DFT results

CdZn$_{4}$Se$_{2}$Te$_{3}$ (space group R3m), (11$\bar{2}$0) facet, 8.4 Å thick layer
functional: TM
electron affinity: 3.63 eV

Ni$_{3}$CuSn$_{3}$ (space group Cm), (010) facet, 4.0 Å thick layer
functional: DFT (LDA)
N(E) within ~0.2 eV of E$_{F}$: 0.945 states/eV per atom

Ru$_{4}$RhAl$_{5}$ (space group P4/m)
functional: r2SCAN+SOC
remark: doubtful: it includes the strain energy of another functional's geometry
enthalpy of formation: -0.82 eV per atom

CrRu$_{5}$ (space group Cm)
functional: DFT (PBEsol)
calculated VBM–CBM gap: 0.00 eV

Sc$_{8}$Ta (space group I4/mmm), (001) facet, 4.5 Å thick layer
functional: SOGGA
N(E) within ~0.2 eV of E$_{F}$: 2.133 states/eV per atom

Sn$_{3}$Se$_{4}$ (space group C2/m), (001) facet, 6.2 Å thick layer
functional: TM
electron affinity: 3.95 eV

GdCoSi3 (space group I4mm), (100) surface, 8.1 Å film
functional: DFT (PBEsol)
work function φ: 4.22 eV

SrCuBiS$_{3}$ (space group Cmcm), neutral Cu-on-Sr antisite, pure-element reservoirs, 36-atom supercell
functional: hybrid DFT (HSE06)
remark: doubtful: it includes the strain energy of another functional's geometry
formation energy: 5.52 eV

RbLaSe2 (space group R-3m), (11-20) surface, 4.4 Å film
functional: DFT (r2SCAN)
electron affinity: 1.83 eV

ScPt2Zn (space group P4/mmm), (110) surface, 7.0 Å film
functional: vdW-DF
N(E) within ~0.2 eV of E$_{F}$: 0.313 states/eV per atom

Ge$_{5}$SiC (space group Imm2)
functional: DFT (LDA)
remark: doubtful: it includes the strain energy of another functional's geometry
enthalpy of formation: 0.33 eV per atom

MgGa$_{2}$Al$_{2}$ (space group I4/mmm), neutral Mg-on-Al antisite, periodic cell with 45 atoms
functional: DFT (r2SCAN)
remark: doubtful
N(E) within ~0.4 eV of E$_{F}$: 0.253 states/eV per atom